compound, space group, functional, result
Sc2TiNbGe2, "P-4m2, no. 115", r²SCAN, "DOS within ~0.2 eV of EF 0.725 states/eV per atom; direction-averaged ωp 2.507 eV; Drude ħω_p (ab-plane component) 2.640 eV; bare c-axis plasma frequency ωp,c 2.216 eV; orientationally averaged ρλ figure of merit 21.48 10⁻¹⁶ Ω m²; ρλ perpendicular to the c-axis 19.32 10⁻¹⁶ Ω m²"
vanadium(IV) sulfide (VS2), "P42/mnm, no. 136", r²SCAN, DOS within ~0.2 eV of EF 0.807 states/eV per atom